InCd2LiTe4 (I-42m) was studied in r2SCAN+rVV10, where its cell volume per atom equals 33.6 Å³/atom.
SnBeCu2S4 (I-42m) was studied in Boltzmann equation in r2SCAN, where its orientation-averaged phonon thermal conductivity at 300 K from r²SCAN Boltzmann transport calculations equals 7.12 W/mK, its worst-direction phonon thermal conductivity kph at 300 K (Boltzmann transport, r2SCAN) equals 6.88 W/mK, its ratio of κL in the most conductive direction to that in the least conductive at 300 K (Boltzmann transport, r²SCAN) equals 1.05, its average frequency-normalised phonon linewidth at 300 K (Boltzmann transport, r2SCAN) equals 2.26 % and its off-diagonal share of the lattice thermal conductivity at 300 K from r2SCAN Boltzmann transport equals 1.87 %.